First-principles data

A (001) slab of monoclinic BiSe2 (space group C2/m, no. 12) was studied in r2SCAN+rVV10, where its semilocal electron affinity χ = E_vac − E_C equals 4.10 eV and its semilocal ionisation potential IP = E_vac − E_V equals 4.95 eV.

In experiments on SnZnCu2S4 (I-4), the ionisation energy is 5.28 eV (single crystal, XPS). Within r2SCAN+rVV10, a (001) slab of stannite SnZnCu2S4 is found to have a semilocal electron affinity χ = E_vac − E_C of 4.52 eV and a semilocal ionisation potential IP = E_vac − E_V of 4.87 eV.

Within r2SCAN+U+rVV10, a (0001) slab of rhombohedral Mo2Ni6Sb2O17 (space group R32, no. 155) is found to have a semilocal electron affinity χ = E_vac − E_C of 5.86 eV and a semilocal ionisation potential IP = E_vac − E_V of 8.79 eV.

A (10-1) slab of monoclinic Nb4Tl2O11 (space group C2/c, no. 15) was studied in r2SCAN+rVV10 (remark: a learned potential puts a cut that couldn't be used 0.08 J/m² lower), where its semilocal electron affinity χ = E_vac − E_C equals 4.25 eV and its semilocal ionisation potential IP = E_vac − E_V equals 6.17 eV.

A (10-1) slab of triclinic SrBON (space group P-1, no. 2) was studied in r2SCAN (remark: about 0.6 eV less on a face of like energy), where its semilocal electron affinity χ = E_vac − E_C equals 0.97 eV and its semilocal ionisation potential IP = E_vac − E_V equals 4.79 eV.

Within r2SCAN, a (001) slab of monoclinic Sr3ONF (space group P21/m, no. 11) is found to have a semilocal electron affinity χ = E_vac − E_C of 0.49 eV and a semilocal ionisation potential IP = E_vac − E_V of 2.53 eV.

A (001) slab of monoclinic Ca3Cd7O10H10Cl10 (space group P21/m, no. 11) was studied in r2SCAN+rVV10, where its semilocal electron affinity χ = E_vac − E_C equals 2.94 eV and its semilocal ionisation potential IP = E_vac − E_V equals 6.79 eV.

Within r2SCAN+rVV10, a (010) slab of monoclinic ordered Ge0.05Si0.95C (space group Pm, no. 6) is found to have a semilocal electron affinity χ = E_vac − E_C of 3.30 eV and a semilocal ionisation potential IP = E_vac − E_V of 5.84 eV.

The (001) surface of K2SeS4 (space group P-1) was studied in r2SCAN+rVV10, where its semilocal electron affinity χ = E_vac − E_C equals 3.51 eV and its semilocal ionisation potential IP = E_vac − E_V equals 4.76 eV.

A (010) slab of monoclinic BiNa2KO4 (space group P2/c, no. 13) was studied in r2SCAN+rVV10, where its semilocal electron affinity χ = E_vac − E_C equals 2.83 eV and its semilocal ionisation potential IP = E_vac − E_V equals 4.37 eV.

Within r2SCAN, a (11-20) slab of trigonal Hf3AlLaSr5Ge2O18 (space group P3, no. 143) is found to have a semilocal electron affinity χ = E_vac − E_C of 1.84 eV and a semilocal ionisation potential IP = E_vac − E_V of 6.71 eV.

A (001) slab of tetragonal Al2Ga2Zn15HgS16Cl12 (space group P-4, no. 81) was studied in r2SCAN+rVV10, where its semilocal electron affinity χ = E_vac − E_C equals 4.19 eV and its semilocal ionisation potential IP = E_vac − E_V equals 6.25 eV.

Within r2SCAN+rVV10, a (0001) slab of trigonal Ru2CaO6 (space group P-31m, no. 162) (remark: about 0.4 eV less on a face of like energy) is found to have a semilocal electron affinity χ = E_vac − E_C of 5.59 eV and a semilocal ionisation potential IP = E_vac − E_V of 6.67 eV.

Within r2SCAN+rVV10, a (11-26) slab of rhombohedral IrSrF6 (space group R-3, no. 148) (remark: a learned potential puts a cut that couldn't be used 0.15 J/m² lower) is found to have a semilocal electron affinity χ = E_vac − E_C of 6.26 eV and a semilocal ionisation potential IP = E_vac − E_V of 6.71 eV.

A (110) slab of zinc-blende ScP was studied in r2SCAN+rVV10, where its semilocal electron affinity χ = E_vac − E_C equals 3.69 eV and its semilocal ionisation potential IP = E_vac − E_V equals 5.57 eV.

The (100) surface of BaCuAl3N4 (space group P-1) was studied in r2SCAN, where its semilocal electron affinity χ = E_vac − E_C equals -0.27 eV and its semilocal ionisation potential IP = E_vac − E_V equals 1.66 eV.